DFT results

[EAM (force field)] tetragonal TiWAl2 in I4/mmm, #139: cell volume per atom = 17.3 A^3/atom
[PET-OMat-S (machine-learned potential)] tetragonal LaAgTa2O7 in I-4m2, #119, -3% uniaxial deformation along [110]: cell volume per atom = 15.0 A^3/atom
[DFT-PBE] trigonal NdTaFe4 in P-3m1, #164: cell volume per atom = 15.1 A^3/atom
[DFT-PBE] LuScTa2O8 in P2: cell volume per atom = 12.4 A^3/atom
[PBE+D3] monoclinic Ga3AlP3As in Cm, #8, +1% (001) biaxial strain: cell volume per atom = 21.5 A^3/atom
[DFT-PBEsol] orthorhombic ordered Ta0.5Nb0.5B in Amm2, #38, +1% uniaxial deformation along [100]: cell volume per atom = 11.2 A^3/atom
[DFT-PBEsol] CuAu-type In0.5Ga0.5As: cell volume per atom = 25.4 A^3/atom
[DFT-PBE] cubic AgPd2Sn in F-43m, #216: cell volume per atom = 17.3 A^3/atom